Computed values

| Formula | Method | Remark | Result |
|---|---|---|---|
| surface reaction CF3_ads → CF2_ads + F_ads on single-crystal Rh(111) | harmonic transition-state theory on RPBE//rev-vdW-DF2 | - | log10 of the forward rate constant in s⁻¹ (200 °C) 8.1; log10 of the forward rate constant in s⁻¹ (300 °C) 8.9; log10 of the forward rate constant in s⁻¹ (400 °C) 9.5; log10 of the backward rate constant in s⁻¹ (300 °C, per site at unit coverages) 9.5 |
| the reaction SiHOC(CH3)(CHC(CH3)(O))* → SiOC(CH3)(CHC(CH3)(O))* + H* on Si-terminated MnP-type RhSi(011) (axes b < a < c) | harmonic transition-state theory on rev-vdW-DF2 | this method missed its lab check on barriers | log10 of the forward rate constant in s⁻¹ (200 °C) 5.5; log10 of the forward rate constant in s⁻¹ (300 °C) 6.9; log10 of the forward rate constant in s⁻¹ (400 °C) 7.9; log10 of the backward rate constant in s⁻¹ (300 °C, per site at unit coverages) 11.4 |
| bond scission in SiH2OCH3* to give CH3O* and SiH2* on ZrSi2(021) with Si termination (axis convention c < a < b) | harmonic transition-state theory on r²SCAN+rVV10//rev-vdW-DF2 | the same calculation in rev-vdW-DF2 missed its lab check on barriers | log10 of the forward rate constant in s⁻¹ (200 °C) 3.7; log10 of the forward rate constant in s⁻¹ (300 °C) 5.3; log10 of the forward rate constant in s⁻¹ (400 °C) 6.4; log10 of the backward rate constant in s⁻¹ (300 °C, per site at unit coverages) 0.8 |
| reaction NiCp(NO)* → Ni(Cp)* + NO* on Ni(111) | harmonic transition-state theory on RPBE//rev-vdW-DF2 | - | log10 of the forward rate constant in s⁻¹ (200 °C) 9.6; log10 of the forward rate constant in s⁻¹ (300 °C) 10.3; log10 of the forward rate constant in s⁻¹ (400 °C) 10.8; log10 of the backward rate constant in s⁻¹ (300 °C, per site at unit coverages) 5.0; log10 of the reaction probability per collision from the gas (300 °C) -2.4 |